Computed values

I4/mmm In(101) on P4/nmm CaHI(001)
functional: r²SCAN+rVV10
remark: this method failed a lab check: work of separation
W_sep: 0.244 J/m^2